Simulation summary

Compound, System, Method, Remark, Bond length O-C [Å], Height above the adsorbate-free surface's top heavy atom [Å]
0.25 ML O(hcp)/Ru(0001)-(2×2), "O atom (in CO; bonded to C) of reacted COS (split into CO (on Ru) and S (on Ru)), coverage 0.99 per nm²", r²SCAN+rVV10, other products may be lower, 1.15, 1.9
clean RuAl(110), "O atom (in CO; bonded to C; one of 2 alike) of reacted dicobalt hexacarbonyl tert-butylacetylene (split into C10H9Co2O4 (on Al and Ru), 2 × CO (on Ru) and H (on Ru)), coverage 1.00 per nm²", r²SCAN+rVV10, other products may be lower, 1.16, 2.9